Crystal  Symmetry  Case  Functional  Result
Cd3Zn4SSe6  Cm  -  DFT (r2SCAN)  unit-cell parameter a 13.68 Å; lattice parameter b 4.091 Å; lattice parameter c 12.40 Å
tetragonal niobium arsenide (NbAs)  I41md, #109  Cd_As, substitution level 1/18  DFT (r2SCAN)  unit-cell parameter a 3.474 Å; lattice parameter c 11.78 Å; average bond length at the dopant site (6 nearest neighbors) 2.757 Å; per-atom volume change ΔV/V0 1.053 %